Q: What does GGA-PBEsol give for the Fe-Co-Mn-Ni compound FeCoMnNi (P2/m) (remark: not the ground state)?
A: The formation energy is 0.06 eV/atom.

Q: What does PET-OMat-S (machine-learned potential) give for the Al-Mo compound AlMo3 (Fm-3m)?
A: The formation energy is 0.01 eV/atom.

Task: estimate the TPSS result for Ca2Ir4InSi3 (calcium iridium indium silicide) (P-4m2) (remark: doubtful: it includes the strain energy of another functional's geometry).
Answer: formation energy -0.68 eV/atom

Q: What does rev-vdW-DF2 give for SrMgBi4O8 (Cm)?
A: The formation energy is -1.76 eV/atom.

Task: estimate the SevenNet-l3i5 (machine-learned potential) result for perovskite potassium magnesium fluoride.
Answer: formation energy -3.33 eV/atom

Task: estimate the HSE result for the Pd-Sn compound Pd3Sn (Fm-3m).
Answer: formation energy -0.65 eV/atom

Task: estimate the HSE result for BaLaNS (Pca2_1).
Answer: formation energy -1.77 eV/atom

Q: What does AM05 give for Hf2RuPdAs2 (I-42d) (remark: doubtful: it includes the strain energy of another functional's geometry)?
A: The formation energy is -0.71 eV/atom.

Task: estimate the r²SCAN result for In5Ga2Sb7 (indium gallium antimonide) (R3m).
Answer: formation energy -0.22 eV/atom

Q: What does rev-vdW-DF2 give for LaAlCl6 (lanthanum aluminum chloride) (C2)?
A: The formation energy is -2.08 eV/atom.

Q: What does vdW-DF3-opt2 give for Ba3Mg2Cu2Sb4 (barium magnesium copper antimonide) (P-3m1)?
A: The formation energy is -0.77 eV/atom.

Task: estimate the GGA-PBEsol result for Ba2UCuO6 (Fm-3m).
Answer: formation energy -2.66 eV/atom

Q: What does r²SCAN give for Pb2SnS3 (Immm) (started as Imm2)?
A: The formation energy is -0.59 eV/atom.

Q: What does vdW-DF-cx give for Sc4PtCo2Ga (R-3m) (remark: doubtful: it includes the strain energy of another functional's geometry)?
A: The formation energy is -0.64 eV/atom.

Task: estimate the HSE result for the Zr-Ti-Pd compound ZrTi2Pd5 (Imm2) (remark: doubtful: it includes the strain energy of another functional's geometry).
Answer: formation energy -0.79 eV/atom

Task: estimate the MACE-MPA-0 (machine-learned potential) result for the Cu-Ni-Cd compound Cu3Ni3Cd2 (Pmmm).
Answer: formation energy 0.09 eV/atom

Task: estimate the HSE result for Mo2Ga2C (molybdenum gallium carbide) (P6_3/mmc) (remark: doubtful: it includes the strain energy of another functional's geometry).
Answer: formation energy -0.18 eV/atom

Q: What does MS1 give for Zn4Be3S6Se (R3m) (remark: doubtful: it includes the strain energy of another functional's geometry)?
A: The formation energy is -0.89 eV/atom.

Task: estimate the AM05 result for V2CSb (P6_3/mmc).
Answer: formation energy -0.35 eV/atom

Task: estimate the LDA result for In2AlSb3 (indium aluminum antimonide) (Cm) (remark: doubtful: it includes the strain energy of another functional's geometry).
Answer: formation energy -0.12 eV/atom

Task: estimate the GAM result for Lu3IrCo2 (P-3m1) (remark: doubtful: it includes the strain energy of another functional's geometry).
Answer: formation energy -0.14 eV/atom

Q: What does r2SCAN+SOC give for ZnWN2 (zinc tungsten nitride) (P6_3/mmc)?
A: The formation energy is -0.39 eV/atom.

Q: What does LDA give for the Fe-Co-Ni compound Fe3Co4Ni5 (Pmm2) (remark: doubtful: it includes the strain energy of another functional's geometry)?
A: The formation energy is -0.03 eV/atom.

Task: estimate the PET-OMat-S (machine-learned potential) result for Pd9Pb2Ge (P-3m1).
Answer: formation energy -0.30 eV/atom

Task: estimate the HSE result for Ni2Te3 (nickel telluride) (R-3) (remark: doubtful: it includes the strain energy of another functional's geometry).
Answer: formation energy -0.26 eV/atom

Q: What does GGA-PBEsol give for VTi2Si2C5 (P3m1)?
A: The formation energy is -0.02 eV/atom.

Q: What does WC give for Ba2SnTiO6 (barium tin titanium oxide) (P4/mmm) (Pmm2 starting configuration)?
A: The formation energy is -2.82 eV/atom.

Q: What does vdW-DF2 give for magnesium titanate (P4mm)?
A: The formation energy is -3.13 eV/atom.
Experiment gives MgTiO3 (R-3) a formation enthalpy of -1576.2 kJ/mol, or -3.2672 eV/atom.

Task: estimate the PET-OMat-S (machine-learned potential) result for PbGe2SeTe2 (Cm).
Answer: formation energy -0.24 eV/atom

Task: estimate the r²SCAN result for PbSi6C3Ge4 (Imm2).
Answer: formation energy 0.35 eV/atom

Q: What does RPA@r2SCAN give for Al3BN4 (Imm2)?
A: The formation energy is -1.14 eV/atom.

Task: estimate the PET-OMAD-S+D3(BJ) (machine-learned potential) result for AsPTe3 (C2/m).
Answer: formation energy 0.04 eV/atom